First-principles data

Within DFT-r2SCAN, a (001)-oriented surface of Cu2RbS3 in C2/m is found to have a surface energy γ of 0.15 J/m².

Within DFT-r2SCAN, the (010) surface of Ca2Nb2O7 in Cmcm is found to have a surface energy γ of 0.70 J/m².

Within DFT-r2SCAN, the (01-11) surface of Sr4Ni3O9 in P321 (remark: may be polar) is found to have a surface energy γ of 1.19 J/m².

Within DFT-r2SCAN, a (012)-oriented surface of Al3FeTc2 in Pmmm is found to have a surface energy γ of 2.06 J/m².

Within r2SCAN+rVV10, the (22-1) surface of Rb2TeS4 in C2/m is found to have a surface energy γ of 0.33 J/m².

Within DFT-r2SCAN, the (10-10) surface of Sr2In7 in P-3m1 is found to have a surface energy γ of 0.50 J/m².

A (100)-oriented surface of PbCa2SiN4 in I-42m was studied in DFT-r2SCAN, where its surface energy γ equals 0.83 J/m².

Within DFT-r2SCAN, a (110)-oriented surface of inverse Heusler AlCoFe2 is found to have a surface energy γ of 2.20 J/m².

Within r2SCAN+rVV10, a (110)-oriented surface of (C4H4N2)(C2I2) in P-1 is found to have a surface energy γ of 0.20 J/m².

A (40-1)-oriented surface of Pd3RaP2 in C2/m was studied in DFT-r2SCAN, where its surface energy γ equals 0.66 J/m².

Within DFT-r2SCAN, the (100) surface of monoclinic ScOF in P21/c is found to have a surface energy γ of 0.86 J/m².

A (001)-oriented surface of anti-K2NiF4-type Sr4Sb2O was studied in DFT-r2SCAN, where its surface energy γ equals 0.42 J/m².

Within DFT-r2SCAN, a (121)-oriented surface of Be2GeSiP4 in I-4 is found to have a surface energy γ of 1.24 J/m².

A (11-3)-oriented surface of ErNiO3 (erbium nickelate) in Pnma was studied in DFT-r2SCAN, where its surface energy γ equals 1.55 J/m².

A (001)-oriented surface of Pd3MgP2 in C2/m was studied in DFT-r2SCAN, where its surface energy γ equals 0.86 J/m².

Within DFT-r2SCAN, a (023)-oriented surface of Cr2V2C3 in Cmcm is found to have a surface energy γ of 2.25 J/m².

A (113)-oriented surface of Os2Ge3 in P-4c2 was studied in DFT-r2SCAN (remark: may be polar), where its surface energy γ equals 1.88 J/m².

The (101) surface of Ti6Al2N in I4/mmm was studied in DFT-r2SCAN, where its surface energy γ equals 1.96 J/m².

The (10-11) surface of La2GdO3 in P-3m1 was studied in DFT-r2SCAN, where its surface energy γ equals 1.02 J/m².

Within DFT-r2SCAN, a (11-21)-oriented surface of InPtYb in P-62m is found to have a surface energy γ of 1.01 J/m².

A (110)-oriented surface of chalcopyrite magnesium germanium phosphide was studied in DFT-r2SCAN, where its surface energy γ equals 0.82 J/m².

A (121)-oriented surface of EuMnO3 (europium manganite) in Pnma was studied in DFT-r2SCAN, where its surface energy γ equals 1.21 J/m².

A (11-20)-oriented surface of Nb3Te4 in P63/m was studied in DFT-r2SCAN, where its surface energy γ equals 0.61 J/m².

Within DFT-r2SCAN, the (2-1-13) surface of Co4Ga3Ge in R3 is found to have a surface energy γ of 1.63 J/m².